At the ωB97M-V//PBE0-D3(BJ) level, the gas-phase reaction GaH(NMe2)2 → Ga(NMe2)2 + H (remark: not checked against measurements) shows a bond dissociation enthalpy at 298 K of 345.4 kJ/mol, a Gibbs energy of reaction at 298 K and 1 bar of 310 kJ/mol, a Gibbs energy of reaction at 500 K and 1 bar of 285 kJ/mol and a Gibbs energy of reaction at 700 K and 1 bar of 260 kJ/mol.

At the r2SCAN+rVV10 level, a free-standing HfO2 slab (parent phase: polar orthorhombic Pca21, orientation: (101), cation layers: 8) (c-axis polarization, substitution of 2 F for one O on both sides of the slab (2 per side, cell area 36 Å²)) (remark: not checked against measurements; it may have no barrier to the lower form; only metastable; the k-mesh can miss a band edge) shows an electron affinity (from the bulk band edge, polarization's positive face) of 3.47 eV and an electron affinity (from the bulk band edge, polarization's negative face) of 5.10 eV.